Computed values

According to HSE12s, Mo<sub>4</sub>AuGeC<sub>2</sub> [P-6m2, no. 187] has a density of states within about 0.2 eV of the Fermi energy of 0.409 states/eV per atom.